Simulation summary

Compound	Case	Theory	Remark	Result
gas-phase reaction Ta(O)Et3 → Ta(O)HEt2 + C2H4	-	transition-state theory on ωB97M(2)//ωB97M-V	not checked against measurements; the saddle lies below the separated products	log10 of the high-pressure-limit rate constant in s⁻¹ at 200 °C -1.8; log10 of the high-pressure-limit rate constant in s⁻¹ at 300 °C 0.6; log10 of the high-pressure-limit rate constant in s⁻¹ at 400 °C 2.3
one Li atom on a free-standing trigonal-prismatic (1H) MoS2 monolayer lacking one S atom in the upper face and the S atom directly beneath it	-	HSE06+rVV10 on r²SCAN+rVV10 geometries	not checked against measurements; the path crosses beside the opening	activation energy for penetration of the sheet from the site where it lands 4.60 eV
AlMeCl2 adsorbed on a free monolayer of MoS2	coverage 0.72 per nm², intact	rev-vdW-DF2//r²SCAN+rVV10	not checked against measurements; counts from the monomer, though the vapour can be largely dimers	E_slab+ads − E_slab − E_ads,free -0.61 eV
Ta(NMe2)5 adsorbed on α-cristobalite SiO2(101) with 4.9 single silanols per nm²	coverage 0.61 per nm², reacted: TaC10H31N5 (with H from the surface, on O)	HSE06-D3//r²SCAN+rVV10	the same calculation in r2SCAN+rVV10 missed its lab check; other products may be lower	reactive adsorption energy from the gas (negative if exothermic) -1.88 eV